Crystal, Symmetry, System, Functional, Result
Ge, P43212, "(001) surface, 10.7 Å film, hydrogen-capped", HSE, calculated min. direct gap 1.737 eV
Ge5Si7, No. 146, "neutral V_Ge center (site 2 of 5), supercell of 24 atoms, under silicon-rich conditions", PET-OMat-S (machine-learned potential), defect formation enthalpy ΔHf 3.3 eV
Pt-Au compound Pt3Au, No. 221, "(111) slab, film thickness 6.9 Å", GGA-PBE, surface formation energy 1.3 J/m²
Ru(311), No. 225, film thickness 11.5 Å, GGA-PBE, DOS within ~0.2 eV of EF 1.359 states/eV per atom